| Crystal | Method | Remark | log10 of the compensating charge concentration in cm⁻³ |
|---|---|---|---|
| Ge grown at 800 °C and doped with Ga to 10^20.08 cm⁻³ | HSE (25% exact exchange in Si, 33% in Ge) defect energies in mass action | an upper limit | 12 |
| diamond (C) doped with boron to 10^19 cm⁻³ at a growth temperature of 1700 °C | VASP (PBEsol) | an upper limit | 12 |
| WS2 with 10^20.34 niobium dopant atoms per cubic centimetre, synthesized at 650 °C with the anion share set to 0.85 | VASP (PBEsol with hybrid band edges) | an upper limit | 12 |